DFT results

Formula	Symmetry	Case	Functional	Remark	Result
NaAlSe₂	I4̄2d	-	SCAN+rVV10	-	effective mass of electrons 0.24 m0
NbPtAg₃Pd	Pm	ordered Amm2 structure	r2SCAN-L	doubtful: it includes the strain energy of another functional's geometry	energy difference ΔE with respect to the Pm ordered configuration -5.423 meV/atom
Ba₃As₂O₈	R3̄m	-	HSE06	-	calculated direct gap E_g,dir 6.447 eV
MoPt2-type VNi₂	-	+3% shear, axes [010] and [100]	MACE-MPA-0 (machine-learned potential)	-	strain energy per atom 3.961 meV/atom; shearing stress (τ) 3.656 GPa